Computed values

## DyMnGa (space group P-62m)
r2SCAN results
Dy 5d electron count per atom (filled states): 2.2
dysprosium 5d band centre (filled states only, Fermi level at zero): -1.97 eV
Mn 3d electron count per atom (filled states): 5.4
manganese 3d band centre (filled states only, Fermi level at zero): -3.37 eV
Ga 4s electron count per atom (filled states): 1.2
gallium 4s band centre (filled states only, Fermi level at zero): -6.48 eV